Formula, Symmetry, Functional, "Spin polarisation of the current, negative for the minority spin [%]", Lowest plasma frequency of any direction [eV], Highest plasma frequency of any direction [eV], Resistivity times mean free path [10⁻¹⁶ Ω m²], "Resistivity times mean free path, along the best axis [10⁻¹⁶ Ω m²]", "Resistivity times mean free path, along the worst axis [10⁻¹⁶ Ω m²]"
Li2ZnSi, P63/mmc, r2SCAN, 0.00, 1.74, 3.40, 44.5, 33.2, 138.1
PdAl, P213, r2SCAN, 0.00, 4.18, 4.18, 18.5, 18.5, 18.5